Calculated properties

Compound & Space group & Case & Theory & Remark & Substitution energy [eV] \\
\hline
fluorite-type PtAl$_{2}$ & Fm$\bar{3}$m & Mg$_\text{Pt}$, 1 in 8 & PET-OMat-S (machine-learned potential) & - & 3.62 \\
In5Al3N8 & Pm & O substituting for N (site 1 of 6), 1 in 16 & LDA & doubtful: it includes the strain energy of another functional's geometry & -1.79 \\